{"compound": "anatase hafnium dioxide", "method": "DFT-PBE", "remark": "doubtful: it includes the strain energy of another functional's geometry", "energy relative to the Pca21 structure [meV/atom]": -32.26}
{"compound": "zirconium diselenide", "space_group": "P2_1/c", "method": "PBE+D3(BJ)", "energy relative to the Pca21 structure [meV/atom]": -33.23}
{"compound": "anatase-type ZrO2", "space_group": "I41/amd", "method": "DFT-PBE", "remark": "doubtful: it includes the strain energy of another functional's geometry", "energy relative to the Pca21 structure [meV/atom]": -20.63}